Computed values

We ran HSE06@PBE on the (11-20) surface of Al2PAs (space group R3m) (11.8 Å film) and found that its computed band gap is 1.8 eV.
We ran DFT (LDA) on a sheet of Pt2SSe2Te (space group P3m1) (3 layers) and found that its computed band gap is 0.0 eV.
When the β-TaNO(001) surface (5.1 Å thick) is calculated with vdW-DF-cx, the computed band gap is 1.9 eV. Experimentally, bulk TaNO (P21/c) has a band gap of 2.5 eV (approximate value).
We ran HSEsol on NiPdPt2Co4O8 (space group C2/m) and found that its computed band gap is 0.0 eV.
We ran DFT (PBEsol) on Co4Ni3PtB4 (space group Amm2) and found that its computed band gap is 0.0 eV.
When a 2D form of Bi2SbGaTe6 (space group Cm) (2 monolayers) is calculated with rev-vdW-DF2 (remark: doubtful: the gap is so narrow that the bands may be crossed or inverted), the computed band gap is 0.1 eV.
When NaLiBi2O6 (space group R32) is calculated with WC, the computed band gap is 0.5 eV.
We ran DFT (PBEsol) on CoNiZr2O6 (space group R3) and found that its computed band gap is 0.3 eV.